DFT results

HSE06 ΔSCF on r²SCAN+rVV10 geometries gives a C atom (in a molecule with no bond to the surface; bonded to 2 H and 2 C; 1.3 Å below the adsorbate-free surface's top heavy atom) of intact adsorbed BuSH on amorphous SiO2 with a surface OH density of 4.1 nm⁻² (coverage 0.69 × 10¹⁴ cm⁻²) (remark: its lab check passed, but had no case like this; one small patch, and a learned potential made the glass; the surface is metastable, as it has a lower form) an E_B(C 1s) (adsorbate-free surface E_vac = 0, calibrated to one experimental line) of 289.88 eV.